First-principles data

formula & symmetry & case & method & remark & result \\
\hline
baddeleyite (ZrO$_2$) & - & titanium substitutional on zirconium next to a vacancy on the oxygen sublattice (Ti$_{Zr}$–V$_{O}$), charge +1, spin 1/2, on the O site with 3 Zr at a mean 2.09 Å, about C1 symmetry, nucleus: O with 1 Ti at 1.95 Å and 2 Zr at 2.11 to 2.17 Å, 1.95 Å from the atom with the most spin & DD-PBE0 on HSE06 geometries & the sign means little, as η is near 1 & ¹⁷O quadrupole coupling constant -1.27 MHz \\
corundum (Al$_2$O$_3$) & - & lanthanum substitutional on aluminum next to an yttrium substitutional on aluminum (La$_{Al}$–Y$_{Al}$), charge +2, spin 1, about C1 symmetry, nucleus: O with 3 Al at 1.86 to 1.92 Å, 1 O at 2.11 Å and 1 La at 2.24 Å, 2.11 Å from the atom with the most spin & r²SCAN on HSE06 geometries & - & ¹⁷O quadrupole coupling constant -4.17 MHz; local spin population from Voronoi analysis 0.309 electrons \\
HfZrO4 & Pc & Ga on Hf's site next to La on Hf's site, polar orthorhombic phase, Hf and Zr in alternate (001) planes, charge -1, spin 1/2, about C1 symmetry, nucleus: O with 1 Ga at 1.93 Å, 1 O at 2.09 Å, 1 Zr at 2.13 Å and 1 La at 2.44 Å, 2.09 Å from the atom with the most spin & PBEsol on HSE06 geometries & this charge is never the stable one; the sign means little, as η is near 1 & ¹⁷O quadrupole coupling constant 5.72 MHz \\
HfO2 & Pca21 & Mg on Hf's site next to Si on Hf's site, charge -3, spin 1/2, about C1 symmetry, nucleus: O with 1 Si at 1.68 Å and 2 Hf at 2.17 to 2.21 Å, 1.68 Å from the atom with the most spin & HSE06 & the electron may be partly the host's own; the sign means little, as η is near 1 & ¹⁷O quadrupole coupling constant 3.12 MHz; η$_Q$ 0.93 \\
low quartz (SiO$_2$) & - & rhenium substitutional on silicon (Re$_{Si}$), charge +1, spin 1, about C2 symmetry, nucleus: O with 2 Si at 1.60 to 1.62 Å, 3.52 Å from the atom with the most spin, mean of 2 alike & r²SCAN on HSE06 geometries & - & ¹⁷O quadrupole coupling constant -5.00 MHz; local spin population from Voronoi analysis 0.002 electrons \\
β-Ga2O3 & C2/m & K on Ga's site, charge +1, spin 3/2, on the Ga site with 4 O at a mean 1.84 Å, about C1 symmetry, nucleus: O with 2 Ga at 1.98 to 1.99 Å and 1 K at 2.22 Å, with the most spin & r²SCAN on HSE06 geometries & a lower, rearranged state exists & ¹⁷O quadrupole coupling constant -12.3 MHz; local spin population from Voronoi analysis 0.807 electrons \\
rutile TiO$_2$ & - & vacancy on the oxygen sublattice (V$_{O}$), charge 0, spin 1, about C1 symmetry, nucleus: O with 3 Ti at 1.87 to 2.00 Å, 9.32 Å from the atom with the most spin & DD-PBE0 on HSE06 geometries & the sign means little, as η is near 1 & ¹⁷O quadrupole coupling constant -1.23 MHz \\
rutile GeO2 & P42/mnm & Mn on Ge's site, charge 0, spin 3/2, about D2h symmetry, nucleus: O with 3 Ge at 1.88 to 1.92 Å, 4.32 Å from the atom with the most spin, mean of 2 alike & r²SCAN on HSE06 geometries & - & ¹⁷O quadrupole coupling constant 7.92 MHz; local spin population from Voronoi analysis -0.004 electrons \\